We ran LDA on ordered PbTi0.5Hf0.5O3 (Pmm2, No. 25) (remark: doubtful) and found that its ρ_calc is 9.412 g cm⁻³ and its average Hf-site bond length (6 nearest neighbors) is 2.054 Å. When Sn3Se2O4 (C2) is calculated with PBE, the conduction-band effective mass is 0.28 m_0.